the N-for-O substitution in amorphous Ga-Zn oxide with 5 Ga to every 1 Zn (at an O site with original Ga–O bond lengths of 1.82, 1.84 and 1.95 Å) was studied in HSE (remark: a learned potential made the glass; not checked against measurements, and a related check on crystals missed; a single hole may be bound too weakly; one site in one model; may include the glass's own relaxation), where its (0/−1) acceptor level below the conduction band equals 1.20 eV and its acceptor ionization energy (0/−1) equals 2.15 eV.